Simulation summary

crystal  symmetry  case  theory  remark  result
NiVO3  P-1, triclinic  -  r²SCAN  -  mean surface energy of the equilibrium shape 1.12 J/m²; share of the equilibrium shape on its main form of face 20 %; flatness of the equilibrium shape 1.27; elongation of the equilibrium shape 1.03; sphericity of the equilibrium shape 0.93; formation energy of a 5 nm particle -1.968 eV per atom
Li2ScMg15Ge9  F222, orthorhombic  -  r²SCAN  -  density 3.09 g/cm³; energy above competing phases 27 meV/atom; cohesive energy 2.88 eV/atom; states at Fermi level 0.27 per eV per atom
Y3ScO6  R3, rhombohedral  -  HSE06  -  theoretical least direct gap 6.26 eV
LiNb2S4  R-3m, rhombohedral  -  r²SCAN+rVV10  -  shear modulus 33 GPa; Young's modulus 84 GPa
KZr4O2N3  R-3m, rhombohedral  -  r²SCAN  -  density 6.14 g/cm³; energy above competing phases 44 meV/atom; cohesive energy 6.62 eV/atom; states at Fermi level 0.24 per eV per atom
CuZn14Ga3Al6TaV7N32  P1, triclinic  -  r²SCAN  -  energy above competing phases 25 meV/atom
GdMgAlO4  Pnma, orthorhombic  interstitial hydrogen atom (H_i)  r²SCAN  -  volume that one added H atom takes up 2.7 Å³; change of the cell's net moment with one H atom added 0.21 μB
LaThGe2  Cmcm, orthorhombic  -  r²SCAN  -  mean energy of a set of vacancies 2.22 eV
SrCaSiO4  P21/c, monoclinic  (001) slab  band alignment in G0W0 (on r²SCAN's bands)  about 1.5 eV more on a face of like energy  ionisation energy by G0W0 at the most stable face 6.61 eV; electron affinity by G0W0 at the most stable face -1.11 eV
Ca3Cu2Ga9  Immm, orthorhombic  -  r²SCAN  -  density 5.73 g/cm³; energy above competing phases 19 meV/atom; cohesive energy 3.26 eV/atom; states at Fermi level 0.20 per eV per atom
CaZn2N2  P-3m1, trigonal  (0001) slab  r²SCAN  -  adsorption energy of whole NH3 in r2SCAN -0.56 eV
Cs2Rb2PdTe2Cl2  Cmmm, orthorhombic  -  rev-vdW-DF2  -  formation energy -1.39 eV per atom